Crystal; Case; Functional; Remark; Core-level Zn 2p3/2 binding-energy shift (relative to the substrate's own line) [eV]; Initial-state part of the Zn 2p3/2 shift (relative to the substrate's own line) [eV]; Final-state (screening) part of the Zn 2p3/2 shift (relative to the substrate's own line) [eV]
am-InGaZnO4 with a surface OH concentration of 6.9 per nm²; "surface Zn atom (bonded to 4 O; 2.6 Å below the adsorbate-free surface's top heavy atom) beside the adsorbed product of the step O-H* + O-Mg(C5H5)* → (O)2Mg* + CpH (earlier: MgCp2 binds at O-H and loses Cp as CpH), adsorbed at a surface density of 0.86 × 10¹⁴ per cm²"; r²SCAN ΔSCF on r²SCAN+rVV10 geometries; "its lab check passed, but had no case like this; one small patch, and a learned potential made the glass; the surface is metastable, as it has a lower form; the product may have lower forms"; 0.51; 0.29; 0.22